Calculated properties

Formula; Case; Functional; Remark; Energy difference from the polar Pca2_1 film, E − E_film(Pca2_1) [meV per formula unit]
monoclinic HfO2 (P21/c); lattice-matched to the polar phase's (101) plane under +3% biaxial strain, in its own preferred orientation by energy; r²SCAN+rVV10; not checked against measurements; -57.9
polar orthorhombic (Pca21) ZrO2 with Mg on 6.25% of the cation sites and compensating vacancies on 3.12% of the O sites; clamped to the polar phase's (001) plane at 0% biaxial strain, in its own lowest orientation, one quasi-random Zr30Mg2O62 cell; r²SCAN+rVV10; "not checked against measurements; the polar phase is strongly distorted; the best-oriented polar phase is strongly distorted"; -1.9
oxygen-deficient ZrO2 in the antipolar Pbca phase, with 1.56% of oxygen sites empty and no charge compensation; Zr32O63 cell, energetically most favorable orientation of this phase when held to the polar phase's (001) plane at 0% equibiaxial strain; DFT (PBEsol); not checked against measurements; -12.6
tetragonal P42/nmc HfO2 with Ca substituting 6.25% of the cation sites and charge-compensating vacancies on 3.12% of the O sites; in-plane cell vectors of the polar phase's (111) plane scaled by -2% biaxial strain, own orientation of lowest energy, one special quasi-random Hf30Ca2O62 cell; HSE06 on r²SCAN+rVV10 geometries; "the same calculation in r2SCAN+rVV10 missed its lab check; the tetragonal cell is distorted, and is tetragonal only on average"; -45.9
P21/c monoclinic phase of ZrO2 with Lu dopants at 6.25% of cation sites and charge-neutralizing O vacancies at 1.56% of sites; in-plane cell vectors of the polar phase's (001) plane scaled by 0% biaxial strain, own orientation of lowest energy, one special quasi-random Zr30Lu2O63 cell; DFT-LDA; not checked against measurements; -29.6
antipolar orthorhombic (Pbca) ZrO2 with Sn on 6.25% of the cation sites; clamped to the polar phase's (001) plane at +2% biaxial strain, in its own lowest orientation, one quasi-random Zr30Sn2O64 cell; DFT-LDA; not checked against measurements; -17.0
orthorhombic Pca2₁ ZrO2; lattice-matched to the polar phase's (101) plane under -3% biaxial strain, in its own preferred orientation by energy; HSE06 on r²SCAN+rVV10 geometries; not checked against measurements; 0.0
monoclinic (P21/c) Hf0.5Zr0.5O2 with Lu on 6.25% of the cation sites and compensating vacancies on 1.56% of the O sites; clamped to the polar phase's (001) plane at -2% biaxial strain, in its own lowest orientation, one quasi-random Hf15Zr15Lu2O63 cell; DFT-LDA; not checked against measurements; -25.2
polar orthorhombic (Pca21) HfO2 with Y on 6.25% of the cation sites and compensating vacancies on 1.56% of the O sites; clamped to the polar phase's (111) plane at 0% biaxial strain, in its own lowest orientation, one quasi-random Hf30Y2O63 cell; DFT-LDA; not checked against measurements; 0.0
tetragonal (P42/nmc) ZrO2 with Nd on 6.25% of the cation sites and compensating vacancies on 1.56% of the O sites; clamped to the polar phase's (111) plane at -2% biaxial strain, in its own lowest orientation, one quasi-random Zr30Nd2O63 cell; DFT (PBEsol); the same calculation in r2SCAN+rVV10 missed its lab check; -15.2
polar Pca2₁ phase of HfO2 with 6.25 cat.% La and 6.25 cat.% Nb; in-plane cell vectors of the polar phase's (001) plane scaled by 0% biaxial strain, own orientation of lowest energy, one special quasi-random Hf28La2Nb2O64 cell; DFT (PBEsol); not checked against measurements; 0.0
Be-doped antipolar orthorhombic Pbca Hf0.5Zr0.5O2 with 3.12% Be on the cation sites and 1.56% charge-compensating O vacancies on the O sites; in-plane cell vectors of the polar phase's (111) plane scaled by 0% biaxial strain, own orientation of lowest energy, one special quasi-random Zr16Hf15BeO63 cell; DFT-LDA; not checked against measurements; -5.5
Mg-doped polar orthorhombic HfO2 (Pca2₁) with Mg on 6.25% of cation sites and charge-compensating vacancies on 3.12% of O sites; in-plane cell vectors of the polar phase's (111) plane scaled by +2% biaxial strain, own orientation of lowest energy, one special quasi-random Hf30Mg2O62 cell; HSE06 on r²SCAN+rVV10 geometries; not checked against measurements; 0.7
tetragonal P42/nmc Hf0.5Zr0.5O2 with Ca substituting 6.25% of the cation sites and charge-compensating vacancies on 3.12% of the O sites; in-plane cell vectors of the polar phase's (111) plane scaled by 0% biaxial strain, own orientation of lowest energy, one special quasi-random Hf15Zr15Ca2O62 cell; DFT (PBEsol); "the same calculation in r2SCAN+rVV10 missed its lab check; the tetragonal cell is distorted, and is tetragonal only on average"; -14.3
tetragonal P42/nmc ZrO2 with Sr substituting 6.25% of the cation sites and charge-compensating vacancies on 3.12% of the O sites; in-plane cell vectors of the polar phase's (001) plane scaled by -2% biaxial strain, own orientation of lowest energy, one special quasi-random Zr30Sr2O62 cell; DFT-LDA; the same calculation in r2SCAN+rVV10 missed its lab check; -39.3
Sc-doped polar orthorhombic HfO2 (Pca2₁) with Sc on 6.25% of cation sites and charge-compensating vacancies on 1.56% of O sites; in-plane cell vectors of the polar phase's (111) plane scaled by +1% biaxial strain, own orientation of lowest energy, one special quasi-random Hf30Sc2O63 cell; DFT (PBEsol); not checked against measurements; 0.0
antipolar orthorhombic (Pbca) Hf0.5Zr0.5O2 with Ce on 12.5% of the cation sites; clamped to the polar phase's (001) plane at +2% biaxial strain, in its own lowest orientation, one quasi-random Hf14Zr14Ce4O64 cell; DFT (PBEsol); not checked against measurements; -9.7
monoclinic (P21/c) Hf0.5Zr0.5O2; clamped to the polar phase's (011) plane at +3% biaxial strain, in its own lowest orientation, one quasi-random Hf16Zr16O64 cell; r²SCAN+rVV10; not checked against measurements; -20.0
antipolar orthorhombic (Pbca) HfO2 with N on 3.12% of the anion sites and compensating vacancies on 1.56% of the O sites; clamped to the polar phase's (111) plane at -2% biaxial strain, in its own lowest orientation, Hf32O61N2 cell; DFT (PBEsol); not checked against measurements; -13.9
Gd-doped polar orthorhombic HfO2 (Pca2₁) with Gd on 12.5% of cation sites and charge-compensating vacancies on 3.12% of O sites; in-plane cell vectors of the polar phase's (111) plane scaled by 0% biaxial strain, own orientation of lowest energy, one special quasi-random Hf28Gd4O62 cell; DFT-LDA; not checked against measurements; 0.0
antipolar orthorhombic (Pbca) Hf0.5Zr0.5O2 with Sr on 3.12% of the cation sites and compensating vacancies on 1.56% of the O sites; clamped to the polar phase's (111) plane at -2% biaxial strain, in its own lowest orientation, one quasi-random Zr16Hf15SrO63 cell; HSE06 on r²SCAN+rVV10 geometries; not checked against measurements; -19.9
Sc-doped antipolar orthorhombic Pbca HfO2 with 12.5% Sc on the cation sites and 3.12% charge-compensating O vacancies on the O sites; in-plane cell vectors of the polar phase's (001) plane scaled by 0% biaxial strain, own orientation of lowest energy, one special quasi-random Hf28Sc4O62 cell; DFT (PBEsol); not checked against measurements; -5.3
polar orthorhombic (Pca21) ZrO2 with Ti on 12.5% of the cation sites; in-plane cell vectors of the polar phase's (111) plane scaled by 0% biaxial strain, own orientation of lowest energy, one special quasi-random Zr28Ti4O64 cell; r²SCAN+rVV10; not checked against measurements; 0.0
P21/c monoclinic phase of HfO2 with Gd dopants at 6.25% of cation sites and charge-neutralizing O vacancies at 1.56% of sites; in-plane cell vectors of the polar phase's (111) plane scaled by +2% biaxial strain, own orientation of lowest energy, one special quasi-random Hf30Gd2O63 cell; DFT (PBEsol); not checked against measurements; -6.4
antipolar orthorhombic Pbca HfO2 with cation fractions of 6.25% yttrium and 6.25% tantalum; in-plane cell vectors of the polar phase's (001) plane scaled by +2% biaxial strain, own orientation of lowest energy, one special quasi-random Hf28Y2Ta2O64 cell; DFT (r2SCAN); not checked against measurements; -16.9
Ga-doped polar orthorhombic Hf0.5Zr0.5O2 (Pca2₁) with Ga on 12.5% of cation sites and charge-compensating vacancies on 3.12% of O sites; in-plane cell vectors of the polar phase's (111) plane scaled by 0% biaxial strain, own orientation of lowest energy, one special quasi-random Hf14Zr14Ga4O62 cell; DFT (PBEsol); not checked against measurements; -2.1
tetragonal (P42/nmc) HfO2 with La on 6.25% of the cation sites and compensating vacancies on 1.56% of the O sites; clamped to the polar phase's (111) plane at -3% biaxial strain, in its own lowest orientation, one quasi-random Hf30La2O63 cell; HSE06 on r²SCAN+rVV10 geometries; "the same calculation in r2SCAN+rVV10 missed its lab check; the tetragonal cell is distorted, and is tetragonal only on average"; -21.1
polar orthorhombic (Pca21) Hf0.5Zr0.5O2 with Mg on 6.25% of the cation sites and compensating vacancies on 3.12% of the O sites; clamped to the polar phase's (001) plane at -2% biaxial strain, in its own lowest orientation, one quasi-random Hf15Zr15Mg2O62 cell; r²SCAN+rVV10; not checked against measurements; -25.5
La/Nb co-doped tetragonal ZrO2 (P42/nmc) with 6.25% La and 6.25% Nb on the cation sites; in-plane cell vectors of the polar phase's (001) plane scaled by -2% biaxial strain, own orientation of lowest energy, one special quasi-random Zr28La2Nb2O64 cell; DFT (PBEsol); the same calculation in r2SCAN+rVV10 missed its lab check; -12.9
polar orthorhombic (Pca21) ZrO2 with La on 6.25% of the cation sites and compensating vacancies on 1.56% of the O sites; clamped to the polar phase's (001) plane at +1% biaxial strain, in its own lowest orientation, one quasi-random Zr30La2O63 cell; r²SCAN+rVV10; not checked against measurements; -5.3
La-doped polar orthorhombic ZrO2 (Pca2₁) with La on 12.5% of cation sites and charge-compensating vacancies on 3.12% of O sites; in-plane cell vectors of the polar phase's (001) plane scaled by 0% biaxial strain, own orientation of lowest energy, one special quasi-random Zr28La4O62 cell; HSE06 on r²SCAN+rVV10 geometries; "not checked against measurements; the polar phase is strongly distorted; the best-oriented polar phase is strongly distorted"; 0.0
Ca-doped antipolar orthorhombic Pbca ZrO2 with 6.25% Ca on the cation sites and 3.12% charge-compensating O vacancies on the O sites; in-plane cell vectors of the polar phase's (111) plane scaled by 0% biaxial strain, own orientation of lowest energy, one special quasi-random Zr30Ca2O62 cell; HSE06 on r²SCAN+rVV10 geometries; "not checked against measurements; the polar phase is strongly distorted"; -6.9